{"compound": "hydroxylated (-111) surface of monoclinic HfO2 with terminal and bridging OH coverages of 2.3 and 2.3 nm⁻², respectively", "system": "reaction O-H* + HfCp(NMe2)3 → O-Hf(C5H5)(NMe2)2* + HNMe2 (HfCp(NMe2)3 = (cyclopentadienyl)tris(dimethylamido)hafnium), 1.31 nm² of surface per supercell", "method": "HSE06-D3(BJ)//r2SCAN+rVV10", "remark": "not checked against measurements", "reaction energy to the adsorbed products, relative to the separated reactants [eV]": -1.86, "E(separated products) − E(separated reactants) [eV]": -1.13, "desorption energy of the gaseous by-product [eV]": 0.73}
{"compound": "clean TiN(100) surface", "system": "reaction 2 CH3SO3* → C2H6SO3* + SO3* at a full inhibitor layer of methanesulfonic acid (bound by MeSO3H → CH3SO3* + ½ H2; 5.6 per nm²), 1.78 nm² of surface per supercell", "method": "rev-vdW-DF2//r2SCAN+rVV10", "remark": "r2SCAN+rVV10 missed its lab check on layers' densities and losses; other bonds change too; the products may lie far above their lowest places", "E_rxn, adsorbed final state [eV]": 2.00}